Simulation summary

With mBEEF, we obtain for a (100)-oriented surface of InSTe (Cmcm, No. 63) (7.8 Å slab) a work function Φ of 5.4 eV.
With HISS, we obtain for the (010) surface of Ge3Se2Te (P21/m) (10.1 Å film) an E_vac − E_CBM of 4.2 eV.
Calculations on the (100) surface of Mg5La2Sc (I4/mmm) (12.5 Å film) with DFT (r2SCAN) yield a calculated bandgap of 0.0 eV.
Calculations on copper on the platinum site (Cu_Pt) (site 2 of 2) in Fe₄NiPt₃ (P4/mmm, No. 123) (8.33% Cu substitution) with DFT (PBEsol) yield a DOS within ~0.4 eV of EF of 0.820 states/eV per atom, a near-EF spin polarization of -40.77 %, a total spin magnetic moment of the cell of 50.97 μB and a maximum local spin moment of 2.841 μB.
Calculations on gallium on the zinc site (Ga_Zn) in NSc₂TiZn (P2/m, No. 10) (1 out of 6) with DFT (PBEsol) yield an energy of substitution of -1.0 eV.
Calculations on CoIrNi₂ (P4/mmm, No. 123) with DFT-LDA yield a net magnetization of 0.8 μB per atom.
With DFT (PBEsol), we obtain for As₂BaGe (I4̄2d, No. 122) a V/N of 28 Å^3/atom.
With DFT (r2SCAN), we obtain for a neutral gold antisite on the palladium site (Au_Pd) in AuPd₂Sn (P4/mmm, No. 123) (relative to the pure elements, supercell of 32 atoms) a formation enthalpy of 0.9 eV.
Calculations on a neutral N vacancy (next to 1 Ga and 3 In) in In2Ga2N3As (R3m) (32-atom cell) with mTASK yield a DOS within ~0.4 eV of EF of 0.106 states/eV per atom.
With r2SCAN+D3(BJ), we obtain for a (101̄0)-oriented surface of InPdTi (P6₃/mmc, No. 194) (8.0 Å slab) (remark: doubtful) a DOS within ~0.2 eV of EF of 1.055 states/eV per atom.
Calculations on a neutral gallium antisite on the indium site (Ga_In) in GaInPd₂Ti₂ (P6̄m2, No. 187) (relative to the pure elements, supercell of 36 atoms) with r2SCAN+SOC yield a formation enthalpy of -0.7 eV.
Calculations on BiSb₂ScSe₆ (Cm, No. 8) with MACE-MPA-0+D3(BJ) (machine-learned potential) yield a frequency of the lowest Γ-point optical mode (negative values denote imaginary frequencies) of 46.02 cm-1.
With BEEF-vdW, we obtain for Fe substituting for Mn in tau-MnAl (P4/mmm) (1 in 16) (remark: doubtful: the result may owe much to the strain of another method's geometry) a near-EF spin polarization of -37.01 %, a total spin magnetic moment of the cell of 38.6 μB and a maximum local spin moment of 2.544 μB.
Calculations on a (110)-oriented surface of CrMo₄Ta₃ (P4/mmm, No. 123) (4.5 Å slab) with hybrid DFT (HSE06) yield a work function Φ of 4.6 eV.
Calculations on Al₃As₂GaSb₂ (Amm2, No. 38) with mBJ yield an electron effective mass m* of 0.17 m_0.
Calculations on a (010)-oriented surface of Al₃GaInSb₅ (Imm2, No. 44) (8.8 Å slab) with DFT-LDA (remark: doubtful: it includes the strain energy of another functional's geometry) yield a surface energy σ of 0.6 J m-2.
With hybrid DFT (HSE06), we obtain for a (112̄0)-oriented surface of AlC₂Hf₄Se (P6̄m2, No. 187) (5.0 Å slab) a DOS within ~0.2 eV of EF of 0.455 states/eV per atom.
Calculations on neutral interstitial gold (Auᵢ) in AuBiIn (P3m1, No. 156) (relative to the pure elements, supercell of 36 atoms) with DFT (r2SCAN) yield a formation enthalpy of 0.7 eV.
With hybrid DFT (HSE06), we obtain for a neutral Cu vacancy in SrCuInSe3 (P21/m) (24-atom cell) a calculated widest band gap in the vicinity of the Fermi level of 1.076 eV and a calculated HOMO-LUMO gap of 0.000 eV.
Calculations on a (001)-oriented surface of GeSi (C2/m, No. 12) (slab thickness 20.1 Å, H-passivated) with DFT (PBEsol) yield a minimum pair distance r_min (H atoms omitted) of 2.345 Å.
Calculations on indium on the germanium site (In_Ge) (next to 1 C) in C₅Ge₂Si₃ (P1, No. 1) (1 out of 8) with GFN1-xTB (tight binding) yield a DOS within ~0.4 eV of EF of 0.104 states/eV per atom.
With DFT (r2SCAN), we obtain for a neutral vacant sodium site (Va_Na) in NaPZn (P6₃/mmc, No. 194) (simulation box of 24 atoms) a mean outward displacement of first-shell atoms from the defect site of -0.023 Å and a max. displacement of host atoms of 0.094 Å.
With PBEsol+D3, we obtain for a (100)-oriented surface of Cl₃RbSn (P2₁/m, No. 11) (5.5 Å slab) an ionization potential of 6.4 eV.
Calculations on the (100) surface of YFeF6 (C2/m) (5.2 Å film) with DFT-LDA yield an E_vac − E_CBM of 7.3 eV.